{"formula": "C30H36Br2N2O4", "sg": "P-1", "xc": "DFT-LDA", "conduction-band effective mass [m_e]": 3.20}
{"formula": "Ti2Sn3S2Se8", "sg": "P3m1, No. 156", "xc": "r2SCAN+D3(BJ)", "remark": "doubtful: the gap is so narrow that the bands may be inverted", "conduction-band effective mass [m_e]": 0.84}